[r²SCAN+U] Li2NiO3 in C2/m, element: O: formation energy of a surface O vacancy = 0.34 eV
[DFT-r2SCAN] PbV2O7 in P-31c, element: O: formation energy of a surface O vacancy = 0.84 eV